{"formula": "perovskite SrTiO3 with 3 Sr replaced by Ba in a supercell of 4 formula units", "case": "lowest arrangement found, (001) film at -2% biaxial strain, space group P4mm, pseudocubic axes a ≤ b, single domain at 0 K and fixed strain", "xc": "r2SCAN+rVV10 with PBEsol's Born charges and ε∞", "remark": "this method missed its lab check; for one orientation of the dopants; the cell is polar, so this may be a frozen ferroelectric's response; omits the quantum motion that keeps real SrTiO3 non-polar", "cross-plane relative permittivity εr from the D–E chord between ±1 MV/cm": 24.9, "field-induced polarization perpendicular to the film at 1 MV/cm, for the stiffer field polarity [μC/cm²]": 2.06, "dielectric energy storage density under 1 MV/cm perpendicular to the film for the stiffer field sign [J/cm³]": 0.99}